Calculated properties

With harmonic transition-state theory on RPBE//rev-vdW-DF2, we obtain for conversion of the ring species cyclo[CCHCHCHCH]* to cyclo[CCCHCHCH]* with release of H* onto Ir(100) a log10 of the rate constant of the forward reaction in s⁻¹ at 200 °C of 8.4, a log10 of the rate constant of the forward reaction in s⁻¹ at 300 °C of 9.3, a log10 of the rate constant of the forward reaction in s⁻¹ at 400 °C of 9.9 and a log10(k_rev/s⁻¹) at 300 °C, per site at unit coverages of 7.5.
With r2SCAN ΔSCF on r2SCAN+rVV10 geometries, we obtain for a W atom (in F5W; bonded to 5 F, and to 2 O of the surface) of reacted WF6 (split into F5W (on Ga and O) and F (on Ga)) on clean β-Ga2O3(010) surface (adsorption density 0.73 nm⁻²) (remark: its lab check passed, but had no case like this; the surface is metastable, as it has a lower form; its calibration, in a metal, may not carry over; other products may be lower; less sure, as electrons probably drifted into a level that the hole pulls down; functionals disagree widely; less sure for a transition metal in a compound) a binding energy Eb of the tungsten 4f7/2 level with respect to the vacuum level of the surface without adsorbates (calibrated to one measured line) of 42.82 eV.
Calculations on a free-standing (-111) film of 6 cation layers cut from monoclinic (P21/c) ZrO2 (bare, doped with 1 La for Zr and 1 F for O per 44 Å² cell, dopants in the outermost cation layer) with one-shot HSE06 on r2SCAN+rVV10 orbitals and geometries (remark: the same calculation in r2SCAN+rVV10 missed its lab check) yield a seg. energy w.r.t. mid-film (negative means favorable) of -2.465 eV per La.
Calculations on the reaction Si-O + H2O → Si-OH + H-O of one molecule with one Si-O bond in amorphous TiSi2O6 (at the bond with the lowest transition state found) with PBE0-D3(BJ) on r2SCAN+rVV10 geometries (remark: barely checked against measurements; a learned potential made the glass; probably about 0.2 eV too low, to judge by coupled cluster on molecules; the search is unsure in glasses with a metal; the attacked bond doesn't fully break; includes the molecule's move from another atom, where it may react more easily) yield a barrier to reaction from the molecule's energetically most favourable state beside the bond of 0.99 eV.
Calculations on H_i in a-In-Sn-Zn-O (In:Sn:Zn = 4:1:1) (site-averaged value) with DFT (r2SCAN) (remark: a learned potential made the glass; not checked against measurements) yield a minimum single-hop proton migration barrier to another O, q = +1 of 0.56 eV.
With binary-encounter-Bethe (BEB) theory on G0W0 levels//ωB97X-D3(BJ), we obtain for gaseous Mo(EtCp)2H2 (name: bis(ethylcyclopentadienyl)dihydridomolybdenum) (remark: not checked against measurements) a total electron ionization cross section at 50 eV of 43.1 Å², a total electron ionization cross section at 70 eV of 44.8 Å², a total electron ionization cross section at 100 eV of 42.9 Å², a total electron ionization cross section at 200 eV of 33.4 Å², a total electron ionization cross section at 500 eV of 19.3 Å² and a total electron ionization cross section at 1000 eV of 11.7 Å².
With r2SCAN+rVV10, we obtain for the ligand transfer F* + AlCl(CH3)2 → Cl* + AlF(CH3)2, which hands Cl to a top Mg atom (originally bonded to 5 F) on MgF2(110) facet (surface area of 1.58 nm² per cell) (remark: the ligand ends on another atom) a chlorine-magnesium distance in the product between the atoms that were meant to bond of 3.78 Å.
With r2SCAN+rVV10, we obtain for the reaction Sn-O + HBr → Sn-Br + H-O of one molecule with one Sn-O bond in SnO2 (amorphous) (attack on Sn bonded to 6 O, cleaving one typical 2.05 Å bond to O that links 3 Sn, at 102° and 130° to that bond) (remark: not checked against measurements; a learned potential made the glass; other bonds change too; the search is unsure in glasses with a metal; includes a lasting rearrangement of the glass) a pre-reaction complex (PRC) formation energy from the free gas molecule and the empty glass host of 4.85 eV.
With r2SCAN with semicore states, we obtain for an In atom (bonded to 6 O at 2.09 to 2.35 Å) in amorphous indium gallium zinc oxide with an atomic ratio of In:Ga:Zn = 5:1:6 (quenched structure 5, no defects) (remark: such values missed their lab check, which had only other elements; a learned potential made the glass) a ¹¹⁵In C_Q of -168 MHz.
With DFT (r2SCAN), we obtain for the P vacancy adjacent to a Mg-for-Ga substitution (VP–MgGa) in GaP (gallium phosphide) (in the q = -2 charge state) a Bader charge of one Ga atom 2.3 Å from the defect center of 0.15 e, a Bader charge of one Ga atom 2.5 Å from the defect center of 0.49 e, a Bader charge of one Ga atom 2.6 Å from the defect center of 0.49 e, a 3-atom average of the P net atomic charge (Bader) at 3.1 Å from the defect center of -1.01 e, a 2-atom average of the P net atomic charge (Bader) at 3.7 Å from the defect center of -0.80 e and a 2-atom average of the P net atomic charge (Bader) at 3.9 Å from the defect center of -0.81 e.
Calculations on Fe diffusion via vacancies in ZrSi2 (zirconium silicide) in Cmcm (on Zr's site, paired with a Zr vacancy, axes c < a < b, rich limits from the pure elements or spontaneous vacancy formation, competing phases ignored) with RPBE on r2SCAN geometries (remark: the same calculation in r2SCAN missed its lab check; may not be converged with the cell's size; diffusion in real samples may be far faster) yield an activation energy of diffusion with equilibrium vacancies, Zr-rich of 5.80 eV and an activation energy of diffusion with equilibrium vacancies, Si-rich of 4.14 eV.
With ωB97M-V//ωB97X-D3(BJ), we obtain for gaseous CoH(iPr-amd) (name: (N,N'-diisopropylacetamidinato)hydridocobalt) a GS spin multiplicity of 4.